DFT results

With transition-state theory on r2SCAN+rVV10, we obtain for the reaction H2 → H* + H* on bare Mo(110) (1.12 nm² cell, gas at 10 Pa) (remark: this method missed its lab check on barriers) a log10 of the reverse rate constant in s⁻¹ (250 °C) of 3.1 and a log10 of the reaction probability per collision (250 °C) of 0.0.
With r²SCAN, we obtain for wurtzite AlN with Mg on 4.17% of the cation sites and V on 2.08% of the cation sites (stress-free, one quasi-random Al45Mg2VN48 cell, single domain) (remark: not checked against measurements) an elastic constant C11 of 390 GPa, an elastic constant C12 of 136 GPa, an elastic constant C13 of 107 GPa, an elastic constant C33 of 359 GPa and an elastic constant C44 of 118 GPa.
Calculations on the etch step (*Si)SiCl3 + HCl(g) → *SiH + SiCl4(g) (HCl breaking the last Si-Si back bond; once the site has reacted with 2 Cl2; Ge in place of one of the site's Si neighbours) on Si(100)-(2×1):Cl with one Cl on each dimer atom (1.18 nm² surface cell) with HSE06-D3(BJ)//r2SCAN+rVV10 with a ωB97M-V cluster correction (remark: not checked against measurements; includes the strain of a crowded layer; other bonds change too) yield a reaction energy (from the separated reactants to the separated products) of -2.80 eV, a reaction energy (from the separated reactants to the adsorbed products, before desorption) of -3.18 eV and a desorption energy of the gaseous product of 0.38 eV.
Calculations on the band of the wag of CH2 bonded to C and N (mixed with the umbrella of CH3 bonded to C; 2 modes per cell) at the reacting site before the step O-H* + O-Hf(NEtMe)3* → (O)2Hf(NEtMe)2* + HNEtMe (earlier: Hf(NEtMe)4 binds at O-H and loses NEtMe as HNEtMe) on amorphous SiO2 with 4.1 OH per nm² (1.5 nm² cell) with PBEsol (remark: not checked against measurements; one small patch, and a learned potential made the glass) yield an infrared intensity (per cell, field normal to the surface) of 5.6 km/mol.
Calculations on e + WF5(NCO) → F + WF4(NCO)+ + 2e (dissociative ionization, gas phase) with B2GP-PLYP-D3(BJ)//ωB97X-D3(BJ) (remark: not checked against measurements) yield a thermochemical threshold energy at 0 K of 13.16 eV.
Calculations on an H atom (neighbours Ga at 1.71 Å (which has 4 O), In at 1.97 Å (5 O); nearest O at 2.42 and 2.52 Å) at an O vacancy holding one H (charge +1; as H on metal; the missing O was bonded to 2 In and 2 Ga; nearest metals Ga at 1.8 Å, In at 2.1 Å, Ga at 2.3 Å, In at 2.5 Å and In at 3.6 Å) in a-InGaZnO4 (cooling rate 270 K/ps) with r²SCAN (remark: such values missed their lab check, which had only other elements; a learned potential made the glass) yield a quadrupole coupling C_Q of ²H of 0.074 MHz and a field-gradient asymmetry η of 0.05.
Calculations on a Cl atom (bonded to 3 Ru of the surface) of adsorbed atomic Cl on Ru(0001) surface with a 1/4 ML p(2×2) oxygen adlayer in hcp hollow sites (coverage 0.99 × 10¹⁴ cm⁻²) with RPBE ΔSCF on r2SCAN+rVV10 geometries (remark: not checked against measurements) yield a core-level Cl 2p3/2 binding-energy shift (relative to Cl bonded to H in gaseous HCl, after adding the adsorbate-free surface's work function) of -3.60 eV.
With ωB97M-V/SMD//B3LYP-D4 with no outer waters, we obtain for [Cu(C2O4)2]³⁻ in aqueous solution (distorted T-shaped, singlet, ligand bound by 3 carboxyl O; ligand, in any protonation state: oxalate) an intrinsic atomic orbital charge on Cu of 0.69 e and a mean intrinsic atomic orbital charge per oxalate ligand of -1.85 e.
Calculations on a Si-for-Sn substitution (SiSn) in α-SnO with HSE06 (remark: this method missed its lab check) yield a lowest stable charge of 0.00 e.
Calculations on the first intermediate in the aqueous cleavage of the Si-O bond of Si(OH)F2-OSiH3 (a cluster model of SiO2) by H3PO4 with H3O⁺ (3 further explicit waters, etchant at 1 mol/L, its parts already together, associative path; at this point: adduct) with ωB97M-V/SMD//B3LYP-D4 yield a Si-O Wiberg bond order (bond to the leaving group) of 0.67, an intrinsic atomic orbital charge on the central Si of 1.97 e and an intrinsic atomic orbital charge on the leaving O of -1.00 e.
Calculations on SiI3OC(CH3)(CHC(CH3)(O)) adsorbed on Ru/Si-terminated CsCl-type RuSi(110) with rev-vdW-DF2 (remark: a lower, chelated state may have been missed) yield a zero-point energy change on adsorption of -0.02 eV, a net Bader charge on the adsorbate of -0.87 e, a work function change on adsorption (one adsorbate per 1.7 nm²) of -0.80 eV and a highest harmonic wavenumber of the adsorbate of 3053 cm-1.
With r²SCAN, we obtain for a Zn atom (bonded to 4 O; 3.10 Å from the defect) at interstitial H (charge -1; as H on metal; nearest metals Zn at 1.6 Å, Zn at 1.8 Å, Zn at 2.3 Å, Zn at 3.1 Å and In at 3.3 Å) in amorphous In-Zn-O with In:Zn = 1:2 (remark: not checked against measurements; a learned potential made the glass; usually not the lowest form at this charge; includes a lasting rearrangement of the glass; without the cell's charged background, about 0.2 eV higher per unit of positive charge; with the core hole its sign may differ) an initial-state Zn 1s binding-energy shift (relative to its element's mean in the defect-free film) of -0.36 eV and an initial-state Zn 1s binding-energy shift (relative to the same atom without the defect) of -0.27 eV.
Calculations on wurtzite GaN containing 16.7 at.% boron relative to total cations ((0001) layer, +2% biaxial strain, one quasi-random Ga40B8N48 structure, lowest polarization-inversion path found with no constraint on the path, 48 formula units) with r²SCAN (remark: not checked against measurements) yield a switching barrier of 100.9 meV per formula unit.
With PBEsol + non-self-consistent spin-orbit coupling on rescaled r2SCAN geometries, we obtain for a free-standing 0.8 nm thick (0001) film of MoP (space group P-6m2, hexagonal) (5 atomic planes, top and bottom surfaces terminated by molybdenum) (remark: functionals differ widely on its moments) a density of states at the Fermi level of 1.21 states/(eV atom).
Calculations on polar orthorhombic (Pca21) Hf0.5Zr0.5O2 with Co on 6.25% of the cation sites and compensating vacancies on 3.12% of the O sites (stress-free, one quasi-random Hf15Zr15Co2O62 cell, uniform polarization reversal through the tetragonal structure) with r2SCAN+rVV10 (remark: not checked against measurements; the tetragonal structure is distorted) yield a switching barrier of 34.1 meV per formula unit, an energy of the reversed state relative to the start, with the dopants left in place of 5.2 meV per formula unit and a spontaneous polarization (half the charge switched along c) of 45.8 μC/cm².
With PBEsol, we obtain for a Cr-for-Si substitution (CrSi) in 4H-SiC (4H structure, hexagonal Si lattice site, charge-neutral, spin moment 2 μB) (remark: from a small supercell, whose images affect the defect strongly) a distance from Cr to C (the 4 nearest C) of 1.93 Å and a stretching force constant between Cr and C (the 4 nearest C) of 10.3 eV/Å².